Crystal & Symmetry & Method & Im ε_inter at ħω = 3 eV & Im ε_inter at ħω = 5 eV \\
\hline
BaPt4Zn6 & P-6m2 & r2SCAN & 10 & 4.5 \\